{"formula": "monoclinic zirconium oxide", "sg": "P2_1/c, no. 14", "case": "substitutional Ta on the Zr site paired with substitutional C on the O site, charge -1, on the O site with 4 Zr at 2.15 to 2.27 Å, atom: O with 2 Zr at 2.03 to 2.05 Å and 1 Ta at 2.24 Å, 2.2 Å from the defect", "xc": "HSE06 ΔSCF on r2SCAN geometries", "remark": "such values missed their lab check", "O 1s BE shift referenced to the same crystallographic site in the pristine host [eV]": -0.27, "O 1s BE shift referenced to the mean over O sites in the pristine host [eV]": -0.52}